r²SCAN0 run on Tl2MnCl5Br [I4mm], lattice parameters set to Cs2MnCl5Br values finished: highest spin moment of any atom = 3.421 μB
r²SCAN+rVV10 run on Ba4FeCoO6 [C2/m] finished: highest spin moment of any atom = 3.301 μB
HSE run on Cu2SnSiO6 [Pmm2], +0.75% shear strain between [100] and [010] (remark: not the ground state) finished: highest spin moment of any atom = 0.773 μB, energy relative to the unstrained structure = 0.041 meV atom⁻¹, tangential stress = 0.128 GPa
HSE run on Fr2MoCuI6 [Fm-3m], at a pressure of 0.5 GPa (remark: not the ground state) finished: highest spin moment of any atom = 2.602 μB
rMS-RPBEl run on Fe2Ga2S5 [P-3m1], +1.2% [11-20] uniaxial strain (remark: not the ground state) finished: highest spin moment of any atom = 3.522 μB
GGA-PBEsol run on L12 Pt3Ni [Pm-3m] finished: highest spin moment of any atom = 0.710 μB
HSE run on YCrO3 [R-3c] (remark: not the ground state) finished: highest spin moment of any atom = 2.409 μB [measured: YCrO3 (Pnma): ordered moment = 2.96 μB (for Cr, 4.2 K)]
HSE run on CsFeF6 [R-3m], lattice parameters set to FrFeF6 values finished: highest spin moment of any atom = 2.628 μB
HSE run on SrMoF6 [P312] finished: highest spin moment of any atom = 1.289 μB
DFT-LDA run on ilmenite NiTiO3 [R-3] (remark: not the ground state) finished: highest spin moment of any atom = 1.495 μB [measured: ordered moment = 2.3 μB (for Ni, neutron diffraction)]
r²SCAN run on MnTiF6 [Fm-3m], +2% uniaxial deformation along [111], cell otherwise fixed finished: highest spin moment of any atom = 4.428 μB, energy relative to the unstrained structure = 1.932 meV atom⁻¹, uniaxial tensile stress (negative in compression) = 1.973 GPa
PBEsol+SOC run on MoN2F4 [P-1], at 2 GPa finished: highest spin moment of any atom = 1.701 μB, largest magnitude of the atomic orbital moment μL = 0.167 μB
MS-B86bl run on FrOsF6 [R-3m] finished: highest spin moment of any atom = 2.247 μB
PBEsol+SOC run on PdNiF6 [R-3] finished: highest spin moment of any atom = 1.562 μB, largest magnitude of the atomic orbital moment μL = 0.122 μB
optB88-vdW run on BaMnSn [P4/nmm] finished: highest spin moment of any atom = 3.793 μB
DD-PBE0 run on EuFCl [P4/nmm] finished: highest spin moment of any atom = 6.855 μB